DFT results

| Compound | Space group | Case | Method | Remark | Result |
|---|---|---|---|---|---|
| BaNiO3 | P63mc | Be substituting for Ni, 1 in 6 | PBEsol | - | net spin moment of the cell 1.997 μB; largest spin moment on one atom 0.315 μB |
| HfGeO4 | I41/a | Ba substituting for Hf, 1 in 4 | LDA | - | net spin moment of the cell 2 μB; largest spin moment on one atom 0.221 μB |
| cubic Fr2NaRhF6 | Fm-3m, cubic | Ca_Na center, sublattice concentration 1/4 | r2SCAN+rVV10 | - | net spin moment of the cell 1 μB; largest spin moment on one atom 0.267 μB |
| monoclinic K2RuO2F4 | C2/m, monoclinic | Cl_O center, sublattice concentration 1/8 | PBEsol | - | net spin moment of the cell 3 μB |
| MnC2N2S2 | P-1 | neutral N-on-C antisite, 28-atom cell | HLE17 | - | net spin moment of the cell 1 μB; largest spin moment on one atom 4.545 μB |
| tetragonal BaSr2AlO4F | I4/mcm, tetragonal | Bi_Sr center, sublattice concentration 1/8 | SCAN+rVV10 | - | net spin moment of the cell 1 μB; largest spin moment on one atom 0.418 μB |
| hexagonal Bi2Si3O9 | P6_3/m, hexagonal | Co_Bi center, sublattice concentration 1/4 | PBEsol | - | net spin moment of the cell 4.002 μB; largest spin moment on one atom 2.847 μB |
| Sn3Sb4 | P-43m | neutral Sn vacancy, 28-atom cell | PBEsol | doubtful: the moment doesn't fit the electron count, so bands are partly filled on this k-mesh | net spin moment of the cell 0.597 μB; largest spin moment on one atom 0.049 μB |
| cubic LuF3 | Pm-3m, cubic | Ba_Lu center, sublattice concentration 1/8 | r2SCAN | doubtful | net spin moment of the cell 1 μB |
| tetragonal SrAl2Te4 | I422, tetragonal | neutral v_Al center, 28 atoms per supercell | TASK | - | net spin moment of the cell 1 μB; largest spin moment on one atom 0.185 μB |
| orthorhombic Lu2S2Te | Immm, orthorhombic | P_S center, sublattice concentration 1/10 | MGGAC | - | net spin moment of the cell 0.996 μB; largest spin moment on one atom 0.282 μB |
| orthorhombic ordered MoSe1.5Te0.5 | Imm2, orthorhombic | Bi_Mo center (site 2 of 3), Bi doping level: 12.5% | rev-vdW-DF2 | doubtful | net spin moment of the cell 0.412 μB; largest spin moment on one atom 0.116 μB |